Simulation summary

compound & symmetry & method & remark & excess enthalpy over a mechanical mixture of P4/mmm CaCuO$_{2}$ and P4/mmm CaCdO$_{2}$ [meV per atom] \\
\hline
CuCd$_{3}$Ca$_{4}$O$_{8}$ & I4/mmm & MACE-MPA-0 (machine-learned potential) & doubtful: the cell and its end members may not have kept one structure & 5.455 \\